Simulation summary

Cu3MnSe4 (space group #215) by r2SCAN meta-GGA => 1D u_rms(Cu) at 0 K 0.051 Å, 1D u_rms(Mn) at 0 K 0.045 Å, 1D u_rms(Se) at 0 K 0.045 Å
Cr4SnSe8 (space group #166) by r2SCAN meta-GGA => 1D u_rms(Cr) at 0 K 0.047 Å, 1D u_rms(Sn) at 0 K 0.044 Å, 1D u_rms(Se) at 0 K 0.044 Å
KBiP2Se6 (space group P21) by r2SCAN+rVV10 => 1D u_rms(K) at 0 K 0.069 Å, 1D u_rms(Bi) at 0 K 0.043 Å, 1D u_rms(P) at 0 K 0.048 Å, 1D u_rms(Se) at 0 K 0.049 Å
K2VAs2 (space group #72) by r2SCAN+rVV10 => 1D u_rms(K) at 0 K 0.066 Å, 1D u_rms(V) at 0 K 0.045 Å, 1D u_rms(As) at 0 K 0.049 Å
HgCd3Se4 (space group #215) by r2SCAN+rVV10 => 1D u_rms(Hg) at 0 K 0.048 Å, 1D u_rms(Cd) at 0 K 0.049 Å, 1D u_rms(Se) at 0 K 0.046 Å
Ba2AuP (space group Fm-3m) by r2SCAN+rVV10 => 1D u_rms(Ba) at 0 K 0.043 Å, 1D u_rms(Au) at 0 K 0.044 Å, 1D u_rms(P) at 0 K 0.059 Å
Ni5Al3 (space group #65) by r2SCAN meta-GGA => 1D u_rms(Ni) at 0 K 0.040 Å, 1D u_rms(Al) at 0 K 0.047 Å
Ca6CoN5 (space group #193) by r2SCAN meta-GGA => 1D u_rms(Ca) at 0 K 0.049 Å, 1D u_rms(Co) at 0 K 0.040 Å, 1D u_rms(N) at 0 K 0.063 Å
InHf3F15 (space group #167) by r2SCAN meta-GGA => 1D u_rms(In) at 0 K 0.033 Å, 1D u_rms(Hf) at 0 K 0.027 Å, 1D u_rms(F) at 0 K 0.061 Å
Ca4FeO5 (space group #12) by r2SCAN+U => 1D u_rms(Ca) at 0 K 0.044 Å, 1D u_rms(Fe) at 0 K 0.046 Å, 1D u_rms(O) at 0 K 0.058 Å
Sc3AsSe2 (space group #71) by r2SCAN meta-GGA => 1D u_rms(Sc) at 0 K 0.049 Å, 1D u_rms(As) at 0 K 0.039 Å, 1D u_rms(Se) at 0 K 0.040 Å
BaIn2Si3O10 (space group #11) by r2SCAN meta-GGA => 1D u_rms(Ba) at 0 K 0.037 Å, 1D u_rms(In) at 0 K 0.033 Å, 1D u_rms(Si) at 0 K 0.040 Å, 1D u_rms(O) at 0 K 0.057 Å
NiAs-type TiAs (space group P63/mmc) by r2SCAN meta-GGA => 1D u_rms(Ti) at 0 K 0.043 Å, 1D u_rms(As) at 0 K 0.037 Å
LaPS (space group Pnma) by r2SCAN meta-GGA => 1D u_rms(La) at 0 K 0.034 Å, 1D u_rms(P) at 0 K 0.053 Å, 1D u_rms(S) at 0 K 0.050 Å
Nb2S9 (space group #2) by r2SCAN+rVV10 => 1D u_rms(Nb) at 0 K 0.037 Å, 1D u_rms(S) at 0 K 0.056 Å
Sr2ZnMnO2S2 (space group #156) by r2SCAN meta-GGA => 1D u_rms(Sr) at 0 K 0.043 Å, 1D u_rms(Zn) at 0 K 0.048 Å, 1D u_rms(Mn) at 0 K 0.049 Å, 1D u_rms(O) at 0 K 0.059 Å, 1D u_rms(S) at 0 K 0.053 Å
Ba3NiO4 (space group #148) by r2SCAN+U => 1D u_rms(Ba) at 0 K 0.038 Å, 1D u_rms(Ni) at 0 K 0.045 Å, 1D u_rms(O) at 0 K 0.068 Å
LaC6N9 (space group Cmcm) by r2SCAN meta-GGA => 1D u_rms(La) at 0 K 0.038 Å, 1D u_rms(C) at 0 K 0.068 Å, 1D u_rms(N) at 0 K 0.078 Å
Ca4SbPO (space group #107) by r2SCAN meta-GGA => 1D u_rms(Ca) at 0 K 0.054 Å, 1D u_rms(Sb) at 0 K 0.038 Å, 1D u_rms(P) at 0 K 0.056 Å, 1D u_rms(O) at 0 K 0.058 Å
Sc3GaO6 (space group #148) by r2SCAN meta-GGA => 1D u_rms(Sc) at 0 K 0.039 Å, 1D u_rms(Ga) at 0 K 0.035 Å, 1D u_rms(O) at 0 K 0.053 Å
CaLaAsTe (space group #160) by r2SCAN+rVV10 => 1D u_rms(Ca) at 0 K 0.053 Å, 1D u_rms(La) at 0 K 0.036 Å, 1D u_rms(As) at 0 K 0.043 Å, 1D u_rms(Te) at 0 K 0.039 Å
ZnPo (space group F-43m) by r2SCAN+rVV10 => 1D u_rms(Zn) at 0 K 0.052 Å, 1D u_rms(Po) at 0 K 0.037 Å
LaPdAs (space group P63/mmc) by r2SCAN meta-GGA => 1D u_rms(La) at 0 K 0.037 Å, 1D u_rms(Pd) at 0 K 0.042 Å, 1D u_rms(As) at 0 K 0.043 Å
Al3O3N (space group Pnma) by r2SCAN meta-GGA => 1D u_rms(Al) at 0 K 0.041 Å, 1D u_rms(O) at 0 K 0.048 Å, 1D u_rms(N) at 0 K 0.046 Å